Sc2CF2 (P-3m1), two-dimensional (2D) nanosheet, N = 4 layers | HSE06+D3 | cleavage energy Ecl 0.38 J m-2
InAgP2Se6 (P-31c), two-dimensional (2D) nanosheet, 1-layer | rVV10 | cleavage energy Ecl 0.36 J m-2
ordered InSe0.5S0.5 (Pmn21), two-dimensional (2D) nanosheet, N = 2 layers | r2SCAN+D3(BJ) | cleavage energy Ecl 0.26 J m-2
NaCN4H3O (Pmma), two-dimensional (2D) nanosheet, N = 2 layers | HSE06+D3 | cleavage energy Ecl 0.91 J m-2
ZrOTe (P4/nmm), two-dimensional (2D) nanosheet, 1-layer | r2SCAN+D3(BJ) | cleavage energy Ecl 0.42 J m-2
alpha-ZrNCl (Pmmn), two-dimensional (2D) nanosheet, 1-layer | CHGNet 0.3.0+D3(BJ) (machine-learned potential) | cleavage energy Ecl 0.17 J m-2
ZrPt2Se5Te (Cm), sheet, 3 layers | rVV10 | cleavage energy Ecl 0.43 J m-2
V2CdBr6 (C2/m), sheet, 1 layer | rVV10 (remark: not the ground state) | cleavage energy Ecl 0.27 J m-2
Si2Te2I (P-1), sheet, 1 layer | r2SCAN+D3(BJ) | cleavage energy Ecl 0.19 J m-2
Ga4In2Te3S3 (Cm), two-dimensional (2D) nanosheet, 1-layer | r2SCAN+D3(BJ)-ATM | cleavage energy Ecl 0.24 J m-2
GeI2 (P-3m1), two-dimensional (2D) nanosheet, N = 2 layers | DFT (LDA) | cleavage energy Ecl 0.14 J m-2
GaCl (C2/m), two-dimensional (2D) nanosheet, N = 3 layers | rVV10 | cleavage energy Ecl 0.28 J m-2
ordered MoS1.5Te0.5 (P2/m), two-dimensional (2D) nanosheet, 1-layer | PET-OMat-S+D3(BJ) (machine-learned potential) | cleavage energy Ecl 0.54 J m-2
Pt3TeS2Se3 (Cm), two-dimensional (2D) nanosheet, N = 2 layers | r2SCAN+D3(BJ) | cleavage energy Ecl 0.46 J m-2
2H-VS2 (P63/mmc), sheet, 2 layers | rev-vdW-DF2 | cleavage energy Ecl 0.42 J m-2
MoTaS4 (Pc), two-dimensional (2D) nanosheet, N = 2 layers | rVV10 | cleavage energy Ecl 0.51 J m-2
1T-TaS2 (P-3m1), two-dimensional (2D) nanosheet, N = 3 layers | r2SCAN+D3(BJ) | cleavage energy Ecl 0.48 J m-2
CoFePI (Pmm2), two-dimensional (2D) nanosheet, N = 2 layers | r2SCAN+rVV10 | cleavage energy Ecl 0.62 J m-2
Mn2PbI6 (C2/m), two-dimensional (2D) nanosheet, 1-layer | r2SCAN+D3(BJ) | cleavage energy Ecl 0.19 J m-2
SrO4Cl2 (Ccce), two-dimensional (2D) nanosheet, 1-layer | r2SCAN+D3(BJ) | cleavage energy Ecl 0.29 J m-2
ordered W0.2Mo0.8S2 (Cm), two-dimensional (2D) nanosheet, 1-layer | rVV10 | cleavage energy Ecl 0.46 J m-2
CdCl2 (R-3m), two-dimensional (2D) nanosheet, N = 5 layers | PET-MAD-S 1.6+D3(BJ) (machine-learned potential) | cleavage energy Ecl 0.24 J m-2
PtLi2Br6 (P-31m), two-dimensional (2D) nanosheet, 1-layer | r2SCAN+D3(BJ) | cleavage energy Ecl 0.19 J m-2
HfSnS2Te2 (P2/m), sheet, 1 layer | r2SCAN+D3(BJ) | cleavage energy Ecl 0.31 J m-2